Simulation summary

* 2H-elemental silicon(10-10) surface, H-capped slab of thickness 6.7 Å: DFT-LDA (remark: doubtful: it includes the strain energy of another functional's geometry) surface energy relative to the bulk and H2 molecules 0.007 J/m²
* Bi2Sb2STeSe4 (#6), two-dimensional crystal, 1L: r²SCAN+rVV10 (remark: doubtful) electron affinity 4.93 eV
* GaTaC2 (#160): PBE0@PBE computed smallest direct gap 3.133 eV
* In4P3As (Cm): DFT (PBEsol) (remark: without LO-TO splitting) top optical phonon 321 cm⁻¹
* alpha-elemental tantalum(001) surface, 11.5 Å thick film: DFT (PBEsol) mean distance to the nearest neighbour 2.785 Å, distance between the film's outermost nuclei 9.521 Å, shortest distance between two atoms 2.737 Å
* hafnium(IV) sulfide (#186), two-dimensional crystal, 2 monolayers: PBE+D3(BJ) mean distance to the nearest neighbour 2.544 Å, height between the outermost atoms 8.788 Å, mean spacing of the layers 5.870 Å
* tungsten digermanide(001) surface (#139), 4.1 Å thick film: DFT (PBEsol) (remark: doubtful: it includes the strain energy of another functional's geometry) surface energy 1.71 J/m²
* Nb2MoN3 (Cmcm): DFT-LDA energy of formation -1.21 eV per atom
* Li2Mg (Cmcm), (100) surface, 7.3 Å film: BLYP (remark: doubtful) density of states within about 0.4 eV of the Fermi level 0.558 states/eV per atom
* Bi2MnAlO6 (R3): DFT (PBEsol) net moment 0.40 μB per atom
* Ge7Sn3 (Imm2): PW91 density of states within about 0.4 eV of the Fermi level 0.068 states/eV per atom
* manganese disilicide(101) surface (#140), 5.4 Å thick film: DFT (PBE) (remark: doubtful) mean distance to the nearest neighbour 2.337 Å, distance between the film's outermost nuclei 4.005 Å, shortest distance between two atoms 2.261 Å